Simulation summary

When the gas-phase dissociative ionization e⁻ + GaMe2(OAc) → GaMe(OAc) + CH3⁺ + 2 e⁻ is calculated with ωB97M-V//ωB97X-D3(BJ) (remark: not checked against measurements), the thermodynamic threshold energy at 0 K is 13.08 eV.

When the gas-phase dissociative ionization e⁻ + Ru(CO)3(thf) → Ru(CO)3 + THF⁺ + 2 e⁻ (thf: tetrahydrofuran) is calculated with PBE0-D3(BJ)//ωB97X-D3(BJ) (remark: not checked against measurements), the thermodynamic threshold energy at 0 K is 10.29 eV.

We ran PBE0-D3(BJ)//ωB97X-D3(BJ) on the gas-phase ion-pair dissociation e⁻ + ZrCl<sub>2</sub>(OH)<sub>2</sub> → ZrCl(OH)<sub>2</sub>⁺ + Cl⁻ + e⁻ (remark: not checked against measurements) and found that its thermodynamic threshold energy at 0 K is 8.34 eV.

When the dissociative (e,2e) ionization of gas-phase NbO(NH<sub>2</sub>) to NH<sub>2</sub>⁺ and neutral NbO is calculated with r²SCAN-D4//ωB97X-D3(BJ) (remark: not checked against measurements), the thermodynamic threshold energy at 0 K is 14.64 eV.

We ran ωB97M-V//ωB97X-D3(BJ) on gas-phase dissociative attachment (e + SnF(NH<sub>2</sub>)<sub>2</sub> → NH<sub>2</sub>⁻ + SnF(NH<sub>2</sub>)) (remark: not checked against measurements) and found that its thermodynamic threshold energy at 0 K is 0.44 eV.

We ran B2GP-PLYP-D3(BJ)//ωB97X-D3(BJ) on the electron-impact fragmentation of Mg(SiH<sub>3</sub>)Cl gas into the positive ion MgCl⁺ and the negative ion SiH<sub>3</sub>⁻ (remark: not checked against measurements) and found that its thermodynamic threshold energy at 0 K is 8.98 eV.

When the gas-phase dissociative ionization e⁻ + AlHEt2 → AlEt2 + H⁺ + 2 e⁻ is calculated with ωB97M-V//ωB97X-D3(BJ) (remark: not checked against measurements), the thermodynamic threshold energy at 0 K is 17.12 eV.

When dissociative ionization of gaseous PO<sub>2</sub>F into PO<sub>2</sub> + F⁺ + 2 e⁻ by electron impact is calculated with r²SCAN-D4//ωB97X-D3(BJ) (remark: not checked against measurements), the thermodynamic threshold energy at 0 K is 22.55 eV.

When the gas-phase dissociative electron attachment e⁻ + CHCl2Br → CCl2Br⁻ + H is calculated with CCSD(T)//ωB97X-D3(BJ) (remark: not checked against measurements), the thermodynamic threshold energy at 0 K is 1.79 eV.

When the gas-phase dissociative ionization e⁻ + ZnEt2(OH2) → ZnEt(OH2)⁺ + C2H5 + 2 e⁻ is calculated with B2GP-PLYP-D3(BJ)//ωB97X-D3(BJ) (remark: not checked against measurements), the thermodynamic threshold energy at 0 K is 8.25 eV.

When the gas-phase dissociative electron attachment e⁻ + CH2=NH → CH2 + NH⁻ (parent molecule: methanimine) is calculated with r²SCAN-D4//ωB97X-D3(BJ) (remark: not checked against measurements), the thermodynamic threshold energy at 0 K is 6.01 eV.

We ran ωB97M-V//ωB97X-D3(BJ) on the gas-phase dissociative ionization e⁻ + SeO2Cl → SeO2 + Cl⁺ + 2 e⁻ (remark: not checked against measurements) and found that its thermodynamic threshold energy at 0 K is 13.59 eV.

When the gas-phase dissociative electron attachment e⁻ + WOF4(OMe2) → WF4(OMe2)⁻ (as loosely held pieces) + O is calculated with ωB97M-V//ωB97X-D3(BJ) (remark: not checked against measurements), the thermodynamic threshold energy at 0 K is 5.52 eV.

When the gas-phase ion-pair formation e⁻ + ReI2 → ReI⁺ + I⁻ + e⁻ is calculated with B2GP-PLYP-D3(BJ)//ωB97X-D3(BJ) (remark: not checked against measurements), the thermodynamic threshold energy at 0 K is 8.01 eV.

We ran PBE0-D3(BJ)//ωB97X-D3(BJ) on the gas-phase dissociative electron attachment e⁻ + HfH(NMe2)3 → HfH(NMe2)2⁻ + NMe2 (remark: not checked against measurements) and found that its thermodynamic threshold energy at 0 K is 4.13 eV.

When dissociative electron attachment to gas-phase IrO<sub>2</sub>I<sub>2</sub> yielding IrO<sub>2</sub>I⁻ + I is calculated with CCSD(T)//ωB97X-D3(BJ) (remark: not checked against measurements; some of this molecule's thresholds have a large triples correction), the thermodynamic threshold energy at 0 K is -2.09 eV.